Calculated properties

| compound | case | method | remark | result |
|---|---|---|---|---|
| Si(110) slab with H atoms on the remaining surface sites | band of the rock of GeH3 bonded to Si (mixed with the motion of the slab's own bonds; 2 modes per cell) at the reacting site after the step GeH4(g) → GeH3* + H* (at two bonded surface atoms (bare Si and bare Si)), in-plane cell area of 1.3 nm² | PBEsol | not checked against measurements; the product may have lower forms; rough, from few k-points | infrared intensity per cell, sum of the two in-plane polarizations 2.4 km/mol |
| alpha-cristobalite SiO₂ (101) surface carrying 4.9 × 10¹⁴ single silanols/cm² | band of the bend of OH bonded to Si (the 3rd highest in wavenumber of 3 such; 3 modes per cell) at the reacting site after the step O-H* + Hf(OMe)4 → O-Hf(OMe)3* + MeOH, in-plane cell area of 1.6 nm² | rev-vdW-DF2 | not checked against measurements; the product may have lower forms | surface-normal component of the infrared intensity per cell 91 km/mol |